First-principles data

Pd₂CaSi (Pnma), (211)-oriented surface by r2SCAN => work function Φ 3.8 eV
Ba2Mg15Al2 (C2/m), (001) surface, another cut by r2SCAN+rVV10 => work function Φ 3.3 eV
ZrMnAs (Pnma), (210) surface by r2SCAN+rVV10 => work function Φ 4.0 eV
ScZr2Bi (I-4), (110) surface by r2SCAN => work function Φ 3.4 eV
BaCu2Sb2 (P4/nmm), (110) surface by r2SCAN => work function Φ 3.6 eV
Cu2PdTe6 (P21/c), (10-3) surface by r2SCAN+rVV10 => work function Φ 4.9 eV
Hf₃YN (Pm3̄m), (111)-oriented surface by r2SCAN => work function Φ 3.9 eV
Heusler SnPd₂Y, (331)-oriented surface by PBEsol => work function Φ 3.4 eV
Ti3Ge2 (P4/mbm), (201) surface by PBEsol => work function Φ 4.4 eV
Ti₃Se₄ (P6₃/m), (112̄0)-oriented surface by r2SCAN => work function Φ 4.6 eV
MoZr₂Si₂ (P4/mbm), (111)-oriented surface by r2SCAN => work function Φ 4.2 eV
Pd5Te6 (C2/m), (021) surface by r2SCAN => work function Φ 4.7 eV
B2 IrSc, (100)-oriented surface by PBEsol => work function Φ 3.9 eV
CaMg4Au2 (P42/mnm), (100) surface by r2SCAN => work function Φ 3.2 eV
Ga₂ZnSc (P4/mmm), (110)-oriented surface by r2SCAN => work function Φ 4.0 eV
MnTmGe (Pnma), (201)-oriented surface by r2SCAN => work function Φ 3.7 eV
Zn₂FeU (P2₁/m), (120)-oriented surface by r2SCAN => work function Φ 3.8 eV
OsTa₅ (C2/m), (101)-oriented surface by r2SCAN => work function Φ 4.7 eV
Ba2PdGe3 (Fmmm), (110) surface by r2SCAN => work function Φ 3.0 eV
Al₂PdZr (Cmcm), (010)-oriented surface by r2SCAN => work function Φ 4.4 eV
Mg (P4132), (310) surface by r2SCAN+rVV10 => work function Φ 3.8 eV; vs measured: Mg (P63/mmc): work function 3.63 eV (contact potential)
Nb6RhAu (Pm-3), (111) surface by PBEsol => work function Φ 4.0 eV
Ag₅Cu (P4/mmm), (203)-oriented surface by r2SCAN => work function Φ 4.3 eV
Ag₂Pd₃S (P4₁32), (210)-oriented surface by r2SCAN => work function Φ 4.7 eV
Sc₂N (R3̄m), (0001)-oriented surface by r2SCAN => work function Φ 4.3 eV
Ni₄Hf₃Ge₄ (Immm), (011)-oriented surface, non-spin-polarized by r2SCAN => work function Φ 4.2 eV
Pt₈LaSrB₂ (P6/mmm), (101̄1)-oriented surface by r2SCAN => work function Φ 4.2 eV
Nb4FeP (P4/mcc), (101) surface by r2SCAN => work function Φ 4.0 eV
Cu₂Ti (Cmcm), (110)-oriented surface by r2SCAN => work function Φ 3.8 eV
Rh₂YGe₂ (I4/mmm), (103)-oriented surface by r2SCAN => work function Φ 4.3 eV
nickeline (NiAs) (P63/mmc), (10-10) surface, no spin by r2SCAN+rVV10 => work function Φ 5.0 eV
V2Ru3Si (Cmmm), (132) surface by r2SCAN => work function Φ 4.7 eV